Calculated properties

elemental silicon-I, N on a lattice site next to Au on a lattice site, spin state with total moment 2 μB for defect charge 0 and 1 μB for defect charge -1 by r2SCAN meta-GGA (remark: the spin is unsure; this method missed its lab check) => acceptor ionization energy (0/-) 0.54 eV, acceptor level (0/-) below E$_c$ 0.23 eV
B4 zinc(II) oxide, As substitutional on O, spin state with total moment 0 μB for defect charge +3 and 1 μB for defect charge +2 by HSE06 hybrid DFT (remark: it has rearranged away from the named sites; the same atoms are lower as another defect; one charge is never the lowest (negative U)) => triple donor level (3+/2+) above E$_v$ 1.29 eV, triple donor level (3+/2+) below E$_c$ 1.26 eV
tetragonal strontium titanium oxide, Rh substitutional on Ti, spin state with total moment 2 μB for defect charge +1 and 1 μB for defect charge 0 by DD-r2SCAN (remark: depends on the cell's size; may include a distortion of the host itself) => donor level (+/0) above E$_v$ 1.16 eV, donor ionization energy (+/0) 2.59 eV
freestanding 1T-HfSe$_2$ monolayer with one Pt adatom by rev-vdW-DF2 (remark: depends on the cell's size; such values missed their lab check) => double acceptor level (-/2-) above E$_v$ 0.99 eV, double acceptor level (-/2-) below E$_c$ -0.42 eV, (-1/-2) transition level referenced to vacuum -4.70 eV
galena (lead sulphide) in Fm$\bar{3}$m, B at an interstitial site by HSE06 hybrid DFT (remark: a lower state may be missing; spin-orbit coupling matters here, and is left out; this method missed its lab check) => transition level (3+/+) above E$_v$ 0.78 eV, transition level (3+/+) below E$_c$ 0.03 eV
alpha-quartz silicon dioxide, H at an interstitial site next to a F substitutional on O, spin state with total moment 1 μB for defect charge +1 and 0 μB for defect charge 0 by DD-r2SCAN (remark: one charge is never the lowest (negative U)) => donor level (+/0) above E$_v$ 2.91 eV, donor ionization energy (+/0) 7.67 eV
substrate-free 1L-SnO with one adsorbed Al atom by r2SCAN+rVV10+SOC (remark: the same atoms are lower as another defect; an unsure charge correction; such values missed their lab check) => double acceptor level (-/2-) above E$_v$ 4.03 eV, double acceptor level (-/2-) below E$_c$ -0.62 eV, (-1/-2) transition level referenced to vacuum -1.83 eV
wurtzite gallium(III) nitride, Ga vacancy defect next to a B substitutional on Ga, ground-state configuration in each charge state by DD-r2SCAN (remark: the spin is unsure; not checked against measurements) => acceptor ionization energy (0/-) 1.69 eV, pressure coefficient of the (0/-1) charge transition level with respect to the valence band edge -2 meV/GPa, pressure coefficient of the energy separation from the (0/-1) level up to the CBM 40 meV/GPa
wurtzite BeO in P63mc, Re on Be's site by r2SCAN with HSE06 band edges (remark: spin-orbit coupling matters here, and is left out; less sure for a partly filled d or f shell; an unsure finite-size correction; the host's gap may be too narrow) => triple donor level (3+/2+) above E$_v$ 2.25 eV, triple donor level (3+/2+) below E$_c$ 7.32 eV, double donor level (2+/+) above E$_v$ 3.43 eV, double donor level (2+/+) below E$_c$ 6.13 eV
W_i in amorphous SiO$_2$, averaged over the lowest-energy site in each cell by HSE06 on r2SCAN geometries (remark: not checked against measurements; a learned potential made the glass) => triple donor level (3+/2+) above E$_v$ 1.68 eV, double donor level (2+/+) above E$_v$ 2.87 eV, donor level (+/0) above E$_v$ 4.07 eV
Rh_i in amorphous As$_2$Se$_3$, averaged over the lowest-energy site in each cell by HSE06 on r2SCAN geometries (remark: not checked against measurements; a learned potential made the glass; the guest binds to a flaw of the glass in some cells) => transition level (3+/+) above E$_v$ 0.37 eV, transition level (+/-) above E$_v$ 0.92 eV
β-Ga2O3 in C2/m, Ca on Ga's site next to a vacancy of O, on the Ga site with 6 O neighbours at a mean 2.00 Å and the O site with 3 Ga neighbours at a mean 1.87 Å, net spin 1 μB at charge 0 and 0 μB at charge -1, in a metastable form at charge 0 by HISS (remark: one charge is never the lowest (negative U); this method missed its lab check) => acceptor ionization energy (0/-) 2.91 eV, acceptor level (0/-) below E$_c$ 2.48 eV
GaAlSb$_2$ in P$\bar{4}$m2, Ca substitutional on Ga, chemically ordered alloy by r2SCAN+rVV10 with HSE06 band edges + a hydrogenic model with r2SCAN's band mass (remark: spin-orbit coupling matters here, and is left out; this method missed its lab check) => acceptor ionization energy (0/-) 0.02 eV, acceptor level (0/-) below E$_c$ 1.07 eV
P on S's site in free-standing monolayer MoS2 (2H) under 4% biaxial tension by rev-vdW-DF2 (remark: such values missed their lab check) => acceptor ionization energy (0/-) 0.45 eV, acceptor level (0/-) below E$_c$ 0.45 eV, (0/-1) transition level referenced to vacuum -5.49 eV
cristobalite-like GeSe2 in I-42d, Co on Ge's site by r2SCAN+rVV10 with HSE06 band edges (remark: less sure for a partly filled d or f shell; this method missed its lab check) => donor level (+/0) above E$_v$ 0.23 eV, donor ionization energy (+/0) 2.15 eV, acceptor ionization energy (0/-) 0.81 eV, acceptor level (0/-) below E$_c$ 1.56 eV, double acceptor level (-/2-) above E$_v$ 1.50 eV, double acceptor level (-/2-) below E$_c$ 0.87 eV
zinc-blende ZnTe, Te vacancy defect next to a Te vacancy defect, ground-state configuration in each charge state by r2SCAN meta-GGA (remark: the pair may not be bound; one charge would lose its carrier to a band; not checked against measurements) => transition level (4+/2+) above E$_v$ -0.13 eV, pressure coefficient of the (+4/+2) charge transition level with respect to the valence band edge -153 meV/GPa, pressure coefficient of the energy separation from the (+4/+2) level up to the CBM 254 meV/GPa
zinc-blende boron nitride, Fe substitutional on B, spin-polarized, total moment 0 μB at charge state +1 and 1 μB at charge state 0, not the lowest-energy structure but a metastable one at charge state 0 by HISS (remark: a lower electronic state was found; this method missed its lab check) => donor level (+/0) above E$_v$ 2.10 eV, donor ionization energy (+/0) 4.55 eV
cubic calcium difluoride, Na substitutional on Ca next to a La substitutional on Ca, ground-state configuration in each charge state by DD-r2SCAN (remark: not checked against measurements) => donor level (+/0) above E$_v$ 2.82 eV, pressure coefficient of the (+1/0) charge transition level with respect to the valence band edge -8 meV/GPa, pressure coefficient of the energy separation from the (+1/0) level up to the CBM 79 meV/GPa
cubic scandium(III) oxide in Ia$\bar{3}$, Sc vacancy defect, Sc sublattice position coordinated by 6 O atoms, mean separation 2.12 Å, total spin magnetization 0 μB (charge state -1), 1 μB (charge state -2), metastable state of the -2 defect by DD-r2SCAN (remark: one charge is never the lowest (negative U)) => double acceptor level (-/2-) above E$_v$ 2.26 eV, double acceptor level (-/2-) below E$_c$ 4.45 eV
baddeleyite-type hafnium dioxide, N at an interstitial site next to a Ti substitutional on Hf, spin-polarized, total moment 1 μB at charge state -2 and 0 μB at charge state -3, not the lowest-energy structure but a metastable one at charge state -2 by HISS (remark: one charge is never the lowest (negative U); the same atoms are lower as another defect; this method missed its lab check) => triple acceptor level (2-/3-) above E$_v$ 3.49 eV, triple acceptor level (2-/3-) below E$_c$ 3.09 eV
β-trisilicon tetranitride, Ti substitutional on Si next to a Mg substitutional on Si, spin-polarized, total moment 0 μB at charge state 0 and 1 μB at charge state -1, not the lowest-energy structure but a metastable one at charge state -1 by HSE06 hybrid DFT => acceptor ionization energy (0/-) 1.12 eV, acceptor level (0/-) below E$_c$ 4.65 eV
4H-carborundum, F substitutional on C next to a Be substitutional on Si, ground-state configuration in each charge state by r2SCAN meta-GGA (remark: not checked against measurements) => transition level (+/-) above E$_v$ 1.56 eV, pressure coefficient of the (+1/-1) charge transition level with respect to the valence band edge 2 meV/GPa, pressure coefficient of the energy separation from the (+1/-1) level up to the CBM 0 meV/GPa
InAl$_3$As$_4$ in P$\bar{4}$3m, Se substitutional on As, chemically ordered alloy by HSE06 + a hydrogenic model with r2SCAN's band mass (remark: this method missed its lab check) => donor level (+/0) above E$_v$ 2.10 eV, donor ionization energy (+/0) 0.06 eV
hafnium zirconate in Pc, W substitutional on Hf next to an Al substitutional on Zr, ordered alloy, ground-state structure in each charge state by HSE06 hybrid DFT (remark: its two charges lie on unlike sites or axes; not checked against measurements) => acceptor ionization energy (0/-) 3.77 eV, pressure coefficient of the (0/-1) charge transition level with respect to the valence band edge 22 meV/GPa, pressure coefficient of the energy separation from the (0/-1) level up to the CBM -11 meV/GPa
2H-aluminium nitride, Si substitutional on Al next to a Li substitutional on Al, ground-state configuration in each charge state by r2SCAN meta-GGA (remark: not checked against measurements) => acceptor ionization energy (0/-) 0.91 eV, pressure coefficient of the (0/-1) charge transition level with respect to the valence band edge 0 meV/GPa, pressure coefficient of the energy separation from the (0/-1) level up to the CBM 42 meV/GPa
intralayer Mn interstitial in free-standing monolayer 2H-MoTe$_2$ by r2SCAN+rVV10+SOC (remark: such values missed their lab check) => double acceptor level (-/2-) above E$_v$ 1.74 eV, double acceptor level (-/2-) below E$_c$ -0.71 eV, (-1/-2) transition level referenced to vacuum -3.20 eV
GaAl$_3$P$_4$ in P$\bar{4}$3m, Ru at an interstitial site, chemically ordered alloy by G0W0 from r2SCAN + r2SCAN relaxation energies (remark: a lower state may be missing; less sure for a partly filled d or f shell; not converged with the cell's size; not checked against measurements) => double donor level (2+/+) above E$_v$ 0.95 eV
Al$_7$BN$_8$ in Cm, K substitutional on Al, ordered compound, not a random alloy, Wyckoff site 4b, 4 × N at d$_{avg}$ = 1.90 Å by r2SCAN with HSE06 band edges + a polaron self-interaction correction (remark: a lower state may be missing; the host's gap may be too narrow) => double acceptor level (-/2-) above E$_v$ 2.39 eV, double acceptor level (-/2-) below E$_c$ 2.69 eV
interstitial Pt atom in amorphous hydrogenated silicon carbonitride, a-SiCN:H, containing 39 at.% H, averaged over the lowest-energy site in each cell by r2SCAN meta-GGA (remark: not checked against measurements; the glass is a bond-switching model; charge or spin leaves the guest in some cells; inside a band) => triple donor level (3+/2+) above E$_v$ -1.18 eV
silicon carbodiimide nitride in Aea2, Mo substitutional on Si by r2SCAN with HSE06 band edges (remark: less sure for a partly filled d or f shell; the carriers may be the host's own; a charge may not be stable; the host's gap may be too narrow) => double acceptor level (-/2-) above E$_v$ 4.86 eV, double acceptor level (-/2-) below E$_c$ 0.91 eV
anatase TiO2 in I41/amd, Mg on Ti's site, net spin 1 μB at charge +1 and 0 μB at charge 0 by DD-r2SCAN (remark: the same atoms are lower as another defect; the host itself traps this carrier about as well) => donor level (+/0) above E$_v$ 1.02 eV, donor ionization energy (+/0) 2.95 eV
substitutional defect In_Si in an unsupported WSi$_2$N$_4$ sheet one monolayer thick by r2SCAN+rVV10 (remark: an unsure charge correction; such values missed their lab check) => double acceptor level (-/2-) above E$_v$ 2.36 eV, double acceptor level (-/2-) below E$_c$ -0.12 eV, (-1/-2) transition level referenced to vacuum -2.86 eV